Simulation summary

Formula & Symmetry & Theory & Effective density of states in the valence band at 300 K [cm⁻³] & Splitting between the top valence band and the next same-spin band [eV] & Magnitude of the VBM offset between spin channels [eV] \\
\hline
Na3Np3ZrS8 & R-3m & r2SCAN & 1.1e+20 & 0.00 & 2.08 \\